formula & symmetry & method & ΔH$_f$ [eV per atom] \\
\hline
Al$_2$CS & No. 164 & HSE06+D3 & -0.69 \\
Si$_8$H$_3$Br$_3$ & No. 173 & DFT-r2SCAN & -0.18 \\